Calculated properties

Sr₂IrH₅ (I4mm) | PBEsol | cell volume per atom 13.5 Å³ per atom
MgGeF6 (P-31c) | r²SCAN | electron band mass 0.63 m0